Calculated properties

## orthorhombic TaOsIr₂ in Cmcm, #63
r2SCAN results
mean energy of a set of vacancies: 3.12 eV

## tetragonal Zr₂VAl₃ in P4/mmm, #123
r2SCAN results
mean energy of a set of vacancies: 1.52 eV

## tetragonal W₅Si₃ in I4/mcm, #140
r2SCAN results
mean energy of a set of vacancies: 0.73 eV

## cubic NbRh₃ in Pm3̄m, #221
r2SCAN results
mean energy of a set of vacancies: 2.60 eV

## ZrTiMnAl3 in P63mc
r2SCAN results
mean energy of a set of vacancies: 2.14 eV

## orthorhombic Zr₃Mn₂Ge₃ in Cmcm, #63
r2SCAN results
mean energy of a set of vacancies: 1.64 eV

## orthorhombic ZrNbMn₂FeSi in Cmc2₁, #36
r2SCAN results
mean energy of a set of vacancies: 2.69 eV

## TaRu4Al3 in P4/mmm
r2SCAN results
mean energy of a set of vacancies: 2.66 eV

## Sr2GaAl in R3m
r²SCAN+rVV10 results
mean energy of a set of vacancies: 1.84 eV

## SrZnSi in P63/mmc
r2SCAN results
mean energy of a set of vacancies: 1.90 eV

## cubic LiRhZn₂ in Fm3̄m, #225
r2SCAN results
mean energy of a set of vacancies: 1.16 eV

## Nb2Si in Fddd
r2SCAN results
mean energy of a set of vacancies: 2.83 eV